r2SCAN gives Al2GeO5 (121) [Pnnm, No. 58] (top layer Al (out of AlO), then 2 O (out of Al2Ge2O7), Al, O, Al2Ge2O5 (out of Al2Ge2O7), O (out of AlO) and O) an out-of-plane displacement of outer aluminum atoms (positive away from the slab centre) of -0.43 Å.
r2SCAN gives SrZn11 (110) [I41/amd, No. 141] (top layer a half-occupied layer of SrZn, then 2 Zn) a surface energy σ of 1.1 J/m2.
r2SCAN+rVV10 gives the (001) surface of TlI [Cmcm] (ending in half a plane of TlI over TlI) a tensile surface stress τ averaged over in-plane directions of 0.1 N/m.
r2SCAN+U gives v_Co^× in CoTi2O2(PO4)2 [P21/c, No. 14] (Co-rich conditions) a defect formation enthalpy ΔH_f of 4.5 eV.